1. Ni<sub>9</sub>AlB<sub>8</sub> (110) surface (Cmcm), outermost layer B, subsurface Ni<sub>3</sub>B<sub>2</sub>: r2SCAN surface energy 2.13 J/m2
2. Y5Ge3C (P63/mcm), (10-12) surface, ending in half a plane of C over Ge: r2SCAN surface energy 1.08 J/m2
3. reidite-type HfSiO<sub>4</sub> (101) surface, outermost layer HfO, subsurface O: r2SCAN surface energy 1.81 J/m2
4. Ca<sub>3</sub>Ru<sub>2</sub>O<sub>7</sub> (100) surface (Cmc2<sub>1</sub>), outermost layer O, subsurface Ca: r2SCAN surface energy 0.88 J/m2
5. NaLuP<sub>2</sub>S<sub>6</sub> (101) surface (P-1), outermost layer S, subsurface S and S: r2SCAN surface energy 0.26 J/m2
6. B2 RuGa (111) surface, outermost layer half a plane of Ru, subsurface Ga: r2SCAN surface energy 2.23 J/m2
7. NaReO<sub>4</sub> (001) surface (I4<sub>1</sub>/a), outermost layer 2 O, subsurface NaRe: r2SCAN surface energy 0.25 J/m2
8. Pd7Ga3 (C2/m), (010) surface, ending in Pd7Ga3 over Pd7Ga3: r2SCAN surface energy 1.55 J/m2
9. BaGaAlTe4 (P4/nbm), (210) surface, ending in BaTe (out of BaGaAlTe2) over Te, GaAlTe (out of BaGaAlTe2) and Te: r2SCAN+rVV10 surface energy 0.45 J/m2
10. AgSc(SO<sub>4</sub>)<sub>2</sub> (001) surface (C2/m), outermost layer half a plane of Ag, subsurface O: r2SCAN surface energy 0.30 J/m2
11. FeB (111) surface (Cmcm), outermost layer B, subsurface Fe: r2SCAN surface energy 2.17 J/m2
12. AgCuSnTe<sub>3</sub> (101) surface (P2<sub>1</sub>/m), outermost layer Sn, subsurface Te: r2SCAN+rVV10 surface energy 0.40 J/m2